{"formula": "Cd1 K2 S4 Sn1(001) surface", "sg": "I-42m", "case": "13.4 Å thick film", "xc": "DFT-HSE06", "VBM depth below vacuum [eV]": 6.41}
{"formula": "RbCrVCl6", "case": "(11-20) film, about 9 Å thick, with F for the outermost Cl", "xc": "DFT-r2SCAN", "remark": "doubtful: the cells may differ in a second way, such as a distortion that only some of them made, so their differences needn't come from the stated change", "VBM depth below vacuum [eV]": 4.45}
{"formula": "Cl1 Eu1 O3 Ti1(100) surface", "sg": "C2/m", "case": "9.3 Å thick film", "xc": "DFT-HSE06", "VBM depth below vacuum [eV]": 7.01}
{"formula": "Li1 P1 Sr1(11-20) surface", "sg": "P-6m2", "case": "6.4 Å thick film", "xc": "DFT-PBEsol", "VBM depth below vacuum [eV]": 3.23}